DFT results

DFT-r2SCAN predicts that SrCaZn₂Ga₂ in P3̄m1, #164 has an average Bader volume of Sr of 21.1 Å^3, an average Bader volume of Ca of 13.3 Å^3, an average Bader volume of Zn of 23.2 Å^3 and an average Bader volume of Ga of 27.4 Å^3.